Simulation summary

Task: estimate the rev-vdW-DF2 result for the band of the bend of OH bonded to Hf and Ta (mixed with the Hf-O stretch of O bonded to Hf and Ta; the lower in wavenumber of 2 such; one mode per cell) at the reacting site after the step Ta-O-H* + HfCl4 → Ta-O-HfCl3* + HCl (earlier: TaCl5 binds at O-H and loses Cl as HCl, then H2O replaces the grafted group's Cl with OH, releasing HCl (four times)) on SiO2(101) (α-cristobalite, 4.9 single silanols/nm²) (supercell cross-section 1.6 nm²) (remark: such values missed their lab check in r2SCAN+rVV10; the product may have lower forms).
Answer: band position (harmonic approximation) 529 cm⁻¹